Q: What does r²SCAN-D4//ωB97X-D3(BJ) give for the gas-phase electron-impact dissociative ionization (CF3)2CHOH + e⁻ → OH⁺ + CF3CHCF3 + 2e⁻ (parent molecule: hexafluoroisopropanol)?
A: The thermochemical onset at 0 K is 16.77 eV.